First-principles data

## NpSe3 (P21/m, #11), 2D slab, 1 ML
rVV10 results
electronic density of states near the Fermi level (within about 0.2 eV): 0.698 states/eV per atom
spin polarization near the Fermi level: 100 %
maximum local spin moment: 3.122 μ_B

## Ca5Ag4Zn (P4/mmm), (101) surface, 14.3 Å film
r²SCAN results
electronic density of states near the Fermi level (within about 0.2 eV): 0.656 states/eV per atom

## Mo2As3 (P21/m), (001) surface, 8.6 Å film
TM results
electronic density of states near the Fermi level (within about 0.2 eV): 0.736 states/eV per atom

## Ti6Ga2As (P-62m), (10-10) surface, 18.1 Å film
r²SCAN results
electronic density of states near the Fermi level (within about 0.2 eV): 0.923 states/eV per atom

## Zn2Sr3Ba(110) slab (C2/m, #12), d_slab = 4.3 Å
PBEsol results
electronic density of states near the Fermi level (within about 0.2 eV): 1.281 states/eV per atom

## ScNbRuRh (F-43m), (110) surface, 8.9 Å film
r2SCAN+D3(BJ)-ATM results
electronic density of states near the Fermi level (within about 0.2 eV): 0.584 states/eV per atom

## YNiCuZn (R3m), (11-20) surface, 6.2 Å film
r²SCAN results
electronic density of states near the Fermi level (within about 0.2 eV): 0.483 states/eV per atom

## NbTi(110) slab (Pm-3m, #221), d_slab = 13.7 Å
HSE06 results
electronic density of states near the Fermi level (within about 0.2 eV): 1.349 states/eV per atom

## MgCa4 (I4/m, #87)
PBEsol+D3(BJ) results
electronic density of states near the Fermi level (within about 0.2 eV): 1.196 states/eV per atom

## RhIr2Cr(100) slab (I-4m2, #119), d_slab = 7.5 Å
PBEsol results
electronic density of states near the Fermi level (within about 0.2 eV): 1.154 states/eV per atom
spin polarization near the Fermi level: 23.42 %
maximum local spin moment: 2.332 μ_B

## AlPt2MgBa (I-4m2, #119)
rVV10 results
electronic density of states near the Fermi level (within about 0.2 eV): 0.453 states/eV per atom

## WTa10(100) slab (C2/m, #12), d_slab = 17.5 Å
LDA results
electronic density of states near the Fermi level (within about 0.2 eV): 1.157 states/eV per atom

## PdRh2La2, (100)-oriented film, film thickness ~9 Å, plane indexed on the ordered lattice
PBEsol results
electronic density of states near the Fermi level (within about 0.2 eV): 0.691 states/eV per atom

## Ni2Cu13 (P-1), (001) surface, 13.9 Å film
vdW-DF2 results
electronic density of states near the Fermi level (within about 0.2 eV): 0.404 states/eV per atom

## Y2NO(11-20) slab (R-3m, #166), d_slab = 10.2 Å
r²SCAN results
electronic density of states near the Fermi level (within about 0.2 eV): 0.306 states/eV per atom

## AlMo4Nb5(110) slab (P4/mmm, #123), d_slab = 6.9 Å
r2SCAN+SOC results
electronic density of states near the Fermi level (within about 0.2 eV): 0.957 states/eV per atom